formula  symmetry  functional  remark  excess enthalpy over a mechanical mixture of Pm Bi₂SbAsSeTe₅ and Pm In₂SbAsSeTe₅ [meV/atom]
InBiSbAsSeTe₅  Pm  SevenNet-l3i5 (machine-learned potential)  doubtful: it includes the strain energy of another functional's geometry  -3.946